First-principles data

With HSE12s, we obtain for MgZn2Te3(010) (Cc) (film 19.8 angstroms in thickness) a calculated band gap of 2.75 eV.
Calculations on MoNi8(100) (I4/mmm) (film 7.4 angstroms in thickness) with MACE-MPA-0 (machine-learned potential) yield a surface energy of 2.70 J/m2.
With DFT-PBEsol, we obtain for a neutral Ge vacancy in BaYCu2Ge2 (P-3m1) (24-atom cell) a density of states within about 0.4 eV of the Fermi level of 0.428 states/eV per atom.
With DFT-HSE06, we obtain for Nb at the Cr position in A15 Cr3Ir (1/24 substitution) a density of states within about 0.4 eV of the Fermi level of 0.828 states/eV per atom.
With SOGGA, we obtain for CaHgO2 (P63/mmc) a hole mass (harmonic mean over directions) of 1.179 m_e.
With DFT-HSE06, we obtain for Zr4InGe (P4/mcc) a bulk modulus of 113 GPa.
Calculations on Fe5Ir4(100) (I4/mmm) (film 7.8 angstroms in thickness) with PBEsol+DMFT yield a largest lasting moment of a d shell in the paramagnet of 2.728 μB and a largest instantaneous moment of a d shell of 2.899 μB.
With DFT-HSE06, we obtain for Ti3MoC3(001) (Cmcm) (film 8.6 angstroms in thickness) (remark: doubtful: it includes the strain energy of another functional's geometry) a surface energy of 1.83 J/m2.